ScAsRu2O6 (C2/m, monoclinic) by GGA-PBEsol => energy of formation -1.11 eV per atom
Cs2Hg2Te3 (C2/m) by WC (remark: doubtful: it includes the strain energy of another functional's geometry) => energy of formation -0.66 eV per atom